Calculated properties

r2SCAN+rVV10 predicts that bis(ethylcyclopentadienyl)ruthenium adsorbed on a full inhibitor layer of 2,2,6,6-tetramethyl-3,5-heptanedione (enol) (bound by Hthd → C11H19O2* + ½ H2; 1.7 per nm²), less one molecule per cell, on bare TiN(100) (1.78 nm² cell) (remark: not checked against measurements) has a molecular E_ads, negative for exothermic adsorption of -1.40 eV.